Calculations on an In atom (bonded to 5 O; 3.42 Å from the defect) at an O vacancy holding one H (charge +1; as H on metal; the missing O was bonded to 1 In and 2 Ga; nearest metals Ga at 1.7 Å, Ga at 1.9 Å, In at 2.2 Å, Ga at 3.4 Å and In at 3.4 Å) in amorphous In-Ga-Zn-O (In:Ga:Zn = 1:4:1) with HSE06 on r²SCAN geometries (remark: such values missed their lab check, which had only other elements; a learned potential made the glass) yield a quadrupole coupling C_Q of ¹¹⁵In of 269 MHz. Calculations on the adsorbed product of the step O-HfCl3* + H2O → O-HfCl2(OH)* + HCl (earlier: HfCl4 binds at O-H and loses Cl as HCl) on hydroxyl-covered monoclinic ZrO2(-111) with a bridging OH density of 4.5 × 10¹⁴ cm⁻² (coverage 0.75 per nm²) with r²SCAN on r²SCAN+rVV10 geometries (remark: the product may have lower forms) yield a shift of the vacuum level by the adsorbate (relative to the adsorbate-free surface) of 0.93 eV. Calculations on HCl on the bare p(2×2)-reconstructed Si(100) surface with buckled dimers (coverage 0.85 per nm², intact) with ωB97M-V//r²SCAN+rVV10 (remark: the same calculation in r2SCAN+rVV10 missed its lab check; at best metastable, as a reacted form is lower in r2SCAN+rVV10) yield an adsorption energy (negative if bound) of -0.43 eV. Calculations on the gas-phase dissociative electron attachment e⁻ + SiBr(OMe)3 → Si(OMe)3⁻ + Br with B2GP-PLYP-D3(BJ)//ωB97X-D3(BJ) (remark: not checked against measurements) yield a thermochemical threshold energy at 0 K of 3.09 eV. With transition-state theory on optB88-vdW//r²SCAN+rVV10, we obtain for the reaction Hf(MeCp)2Me(OMe) → C14H19HfO* + H* (by C-H scission; Hf(MeCp)2Me(OMe) = methoxo(methyl)bis(methylcyclopentadienyl)hafnium) at a full inhibitor layer of acetic acid (bound by AcOH → C2H3O2* + ½ H2; 7.6 per nm²), less one molecule per cell, on clean Ru(0001) surface (1.57 nm² cell, gas at 10 Pa) (remark: not checked against measurements; a product has no bond to the surface, and might desorb; with estimated vibrations) a log10 of the reverse rate constant in s⁻¹ (250 °C) of 5.0. With r²SCAN-D4//ωB97X-D3(BJ), we obtain for the gas-phase dissociation GaMe(nPr) → Ga(nPr) + CH3 (remark: not checked against measurements) a bond dissociation energy at 0 K of 1.49 eV. With RPBE//r²SCAN+rVV10, we obtain for the reaction H2 → H* + H* on TiN(111) with a full monolayer of O at the next-layer N lattice sites and 1/3 ML H bonded to O (0.93 nm² cell) (remark: not checked against measurements) a reaction energy (from the separated reactants to the adsorbed products) of 1.33 eV. Calculations on a regular O atom near the interface of amorphous Al2O3 on amorphous InGa3Zn2O8 (4.0 Å into the amorphous InGa3Zn2O8 from interface 1, total charge +1, reaction: O-H → H on another O, sought towards the channel's middle) with r2SCAN (remark: one path at one site in one model; the products have a lower arrangement; only H's modes are counted, with one too many at the saddle; not checked against measurements) yield a zero-point correction to the forward barrier (with hydrogen) of -0.012 eV, a zero-point correction to the forward barrier (with deuterium) of -0.008 eV, a zero-point correction to the reverse barrier (with hydrogen) of 0.001 eV, a zero-point correction to the reverse barrier (with deuterium) of 0.001 eV, a zero-point correction to the reaction energy (with hydrogen) of -0.012 eV and a zero-point correction to the reaction energy (with deuterium) of -0.009 eV. With r²SCAN ΔSCF, we obtain for the F_O–Sn_Hf complex in monoclinic HfO2 (charge -1, on the O site with 3 Hf at 2.04 to 2.14 Å, atom: Hf with 6 O at 2.04 to 2.22 Å and 1 F at 2.19 Å, 2.2 Å from the defect) (remark: such values missed their lab check, which had only other elements; the frozen core may make Hf's shifts 10 to 20% too large) a core-level Hf 4f binding-energy shift (relative to the perfect crystal) of -0.09 eV, an initial-state part of the Hf 4f shift (relative to the perfect crystal) of -0.03 eV and a final-state (screening) part of the Hf 4f shift (relative to the perfect crystal) of -0.06 eV. With CCSD(T)//ωB97X-D3(BJ), we obtain for the gas-phase dissociative electron attachment e⁻ + GeH2Me → GeHMe⁻ + H (remark: not checked against measurements) a thermochemical threshold energy at 0 K of 1.61 eV. Calculations on TiO2:Al (rutile, 2 Al_Ti + 1 V_O in 8 f.u.) (lowest arrangement found, (101) film strained 50% of the way to the lattice of RuO2, space group P1, the ideal rutile cell's axes) with r²SCAN+rVV10 (remark: not checked against measurements; undoped rutile TiO2 comes out much too soft; includes local shifts around the defects) yield a mean polar displacement of Ti along a of 0.037 Å, a mean polar displacement of Ti along b of 0.036 Å, a mean polar displacement of Ti along c of 0.042 Å and an ionic polarization from formal charges of 12.1 μC/cm². With PBE0-D3(BJ)//ωB97X-D3(BJ), we obtain for the gas-phase dissociative electron attachment e⁻ + Ru(allyl)2(CO) → Ru(allyl)(CO)⁻ + allyl (remark: not checked against measurements; a ground state's spin is unsure) a thermochemical threshold energy at 0 K of 1.84 eV. With PBEsol on HSE06 geometries, we obtain for an Ir_Si center in alpha-quartz O2Si (charge 0, spin 3/2, about C1 symmetry, nucleus: Ir with 4 O at 1.84 to 1.86 Å, part of the defect and with the most spin) a net spin on the atom (in its Voronoi cell) of 1.729 electrons. Calculations on the reaction CO(OH)2(g) → HOCO(g) + OH(g) (parent molecule: carbonic acid) with CCSD(T)//ωB97X-D3(BJ) (remark: not checked against measurements) yield a bond dissociation energy at 0 K of 4.77 eV. With LDA, we obtain for polar orthorhombic (Pca21) Hf0.5Zr0.5O2 with La on 6.25% of the cation sites and compensating vacancies on 1.56% of the O sites ((111) film at -2% biaxial strain, one quasi-random Hf15Zr15La2O63 cell, single domain, axis 1 the long one and 3 along the polarization as counted from fluorite) (remark: not checked against measurements) an elastic constant C44 of 88 GPa, an elastic constant C55 of 85 GPa and an elastic constant C66 of 121 GPa. With r2SCAN, we obtain for an O atom (bonded to 3 In and 1 Ga; 3.43 Å from the defect) at interstitial H (charge +1; as a hydroxyl; nearest metals Ga at 2.4 Å, In at 2.6 Å, Ga at 2.9 Å, In at 3.0 Å and In at 3.2 Å) in In-Ga-O in the amorphous phase (In:Ga at. ratio 1:1) (remark: such values missed their lab check; a learned potential made the glass) a quadrupole coupling C_Q of ¹⁷O of 3.38 MHz and a field-gradient asymmetry η of 0.42. Calculations on a stack of monoclinic HfO2(001) between TaC(001) electrodes with PBEsol (remark: one small model of the interface) yield a number of Bader electrons gained by the electrode per interface area of -0.98 per nm². Calculations on gaseous InCl(NMe3)⁺ (doublet, cation of: chloro(trimethylamine)indium) with ωB97X-D3(BJ) yield a Hirshfeld charge on the In atom of 0.68 e, a Hirshfeld charge on the Cl atom of -0.17 e, a Hirshfeld charge on the trimethylamine ligand of 0.49 e, a Hirshfeld spin population on the In atom of 0.67, a Hirshfeld spin population on the Cl atom of 0.16 and a Hirshfeld spin population on the trimethylamine ligand of 0.17. With r2SCAN, we obtain for a Rh_Hf center in ordered Hf0.5Zr0.5O2 [Pc, No. 7] (polar orthorhombic phase, Hf and Zr in alternate (001) planes, charge -1, atom: O with 1 Rh at 1.99 Å and 2 Zr at 2.02 to 2.16 Å, 2.0 Å from the defect) a Bader charge of O (ground state) of -1.17 e and a change in the Bader charge of O (from the perfect crystal) of 0.15 e. Calculations on an In atom (bonded to 5 O; to 6 O without the defect; 2.53 Å from the defect) at an O vacancy holding one H (charge +1; as H on metal; the missing O was bonded to 3 In and 1 Zn; nearest metals Zn at 2.0 Å, In at 2.2 Å, In at 2.5 Å, In at 2.5 Å and In at 3.6 Å) in amorphous In-Ga-Zn-O (In:Ga:Zn = 3:1:2) with r2SCAN (remark: not checked against measurements; a learned potential made the glass; without the cell's charged background, about 0.2 eV higher per unit of positive charge; with the core hole its sign may differ) yield an initial-state In 1s binding-energy shift (relative to its element's mean in the defect-free film) of 0.00 eV and an initial-state In 1s binding-energy shift (relative to the same atom without the defect) of 0.48 eV. With r2SCAN, we obtain for a self-supporting film (orientation (001), thickness 0.79 nm) of Mo2N [I4_1/amd, No. 141] (12 atomic layers) a density of states at the Fermi level of 0.458 states/(eV atom). With r2SCAN, we obtain for a V_Ga center in zincblende AsGa [F-43m, No. 216] (net spin 2 μB at charge -1 and 1 μB at charge -2) (remark: the carrier changes its orbital on the way; such barriers missed their lab check, and real ones can be far lower) a Marcus capture barrier (electron capture at charge -1) of 0.65 eV and a Marcus capture barrier (hole capture at charge -2) of 0.23 eV. Calculations on an O atom (bonded to 2 In and 2 Zn; 2.80 Å from the defect) at an O vacancy (charge +2; the missing O was bonded to 4 In; nearest metals In at 2.4 Å, In at 2.4 Å, In at 2.5 Å, In at 2.7 Å and Zn at 3.0 Å) in In-Zn-O in the amorphous phase (In:Zn at. ratio 1:2) with LAK on r²SCAN geometries (remark: such values missed their lab check; a learned potential made the glass; the structure isn't a minimum in HSE06) yield a quadrupole coupling C_Q of ¹⁷O of 2.65 MHz. Calculations on the gas-phase reaction SiHF3 → SiF3 + H with r²SCAN-D4//PBE0-D3(BJ) yield a bond dissociation enthalpy at 298 K of 398.3 kJ/mol. With r2SCAN, we obtain for a Pd_i center in C-type O3Y2 (remark: this charge state isn't settled) a Bader charge of the Pd atom (defect charge +2) of 0.70 e. With harmonic transition-state theory on r²SCAN+rVV10//rev-vdW-DF2, we obtain for MoO2Br(a) → MoOBr(a) + O(a) on the Si-terminated (110) face of Mo3Si (remark: the same calculation in rev-vdW-DF2 missed its lab check on barriers) a log10 of the forward rate constant in s⁻¹ (200 °C) of 4.6, a log10 of the forward rate constant in s⁻¹ (300 °C) of 6.1, a log10 of the forward rate constant in s⁻¹ (400 °C) of 7.2 and a log10 of the backward rate constant in s⁻¹ (300 °C, per site at unit coverages) of 7.2. Calculations on a Zn atom (neighbours O at 1.93, 1.95, 1.97 and 2.11 Å; nearest metal Ga at 2.87 Å; 2.52 Å from the defect) at interstitial H (charge +1; as a hydroxyl; nearest metals Zn at 2.5 Å, Zn at 2.5 Å, In at 2.6 Å, In at 2.8 Å and In at 3.1 Å) in amorphous InGaZnO4 with LAK on r²SCAN geometries (remark: such values missed their lab check; a learned potential made the glass; includes a lasting rearrangement of the glass; the sign means little, as η is near 1) yield a quadrupole coupling C_Q of ⁶⁷Zn of 20.6 MHz and a field-gradient asymmetry η of 0.86. Calculations on the CH3Cl* → CH3* + Cl* step on the Ni-terminated δ-Ni2Si(100) slab (axes b < a < c) with RPBE//rev-vdW-DF2 yield an activation barrier from the adsorbed reactant of 0.87 eV and an energy of the transition state relative to the gas-phase reactant of 0.63 eV. With PBEsol ΔSCF on r²SCAN+rVV10 geometries, we obtain for a Hf atom (bonded to 3 N and 5 C) of intact adsorbed HfCp(NMe2)3 on clean Cu(111) surface (coverage 0.67 per nm²) (remark: not checked against measurements; less sure for a transition metal in a compound) a core-level Hf 4f7/2 binding-energy shift (relative to Hf bonded to 3 N and 5 C in gaseous HfCp(NMe2)3, after adding the adsorbate-free surface's work function) of 0.64 eV. Calculations on the reaction cyclo[C(CHCH2)CHCHCHCH]* → cyclo[C(CHCH2)CCHCHCH]* + H* on Si-terminated IrSi(011) (axes b < a < c) with r²SCAN+rVV10//rev-vdW-DF2 (remark: not checked against measurements) yield a reaction energy (each species adsorbed separately) of -0.15 eV. With optB88-vdW//r²SCAN+rVV10, we obtain for the reaction Ru(PhEt)(Et-chd·H)* + H2 → RuH(PhEt)(Et-chd·H)* + H* (with that H on an atom that held the fragment) on amorphous Al2O3 with 7.2 OH per nm², carrying the product of O-H* + Ru(PhEt)(Et-chd) → O-Ru(PhEt)(Et-chd·H)* (1.11 nm² cell) (remark: not checked against measurements; a lower path may exist; one patch of a glass that a learned potential made; the reference surface relaxed to a lower form; the slab has a lower form; the surface rearranged as it relaxed) a transition-state energy (relative to the separated reactants) of 0.72 eV. With HISS, we obtain for a near-interface O dangling bond bonded to three Hf for a-HfO2 on 1L-MoS2 (1.8 Å into the amorphous HfO2 from interface 1, total charge 0, reaction: O-H + H′2 → O-H′ + HH′) (remark: one path at one site in one model; not checked against measurements) a forward barrier of 0.94 eV, a reverse barrier of 0.82 eV and a reaction energy (final less initial state) of 0.12 eV.